{"formula": "amorphous InGaZnO₄ quenched at 3 K/ps", "case": "Ga atom (bonded to 4 O; 3.58 Å from the defect) at interstitial H (charge -1; as H on metal; nearest metals In at 1.8 Å, Zn at 1.9 Å, Zn at 2.1 Å, Zn at 2.3 Å and In at 3.2 Å)", "xc": "LAK on r2SCAN geometries", "remark": "such values missed their lab check; a learned potential made the glass; usually not the lowest form at this charge; includes a lasting rearrangement of the glass", "quadrupole coupling C_Q of ⁷¹Ga [MHz]": 17.1}